DFT results

Compound  Symmetry  Case  Method  Remark  Formation enthalpy [eV per atom]
Hf6RhSn2  P-62m, #189  -  r2SCAN+rVV10  doubtful: it includes the strain energy of another functional's geometry  -0.5
Y2CN2O2  P-3m1, #164  -  SevenNet-l3i5 (machine-learned potential)  -  -2.2
Cd4Se2STe  P1, #1  ordered P1 structure with 60% unlike-atom pairs  DFT (PBEsol)  doubtful: it relaxed to a cell whose proportions differ from the given one's by over 8%  -0.5
Cr7Si  I4/mmm, #139  -  r2SCAN meta-GGA  doubtful: the reference from which the result counts may be unsound  0.1
ZnMg2S2Se  C2, #5  -  PET-OMAD-S (machine-learned potential)  -  -1.1
SrCaIr2Al6  Amm2, #38  -  r2SCAN+rVV10  -  -0.5
NbRuO4  Cmmm, #65  -  r2SCAN meta-GGA  -  -2.1
Sr2WTiO6  C2/m, #12  -  DFT-LDA  -  -3.2